| compound | space group | method | remark | avg. NN distance at the Ga site (9 neighbors) [Å] |
|---|---|---|---|---|
| VGa2F4 | I4/mmm | PBEsol | doubtful | 3.009 |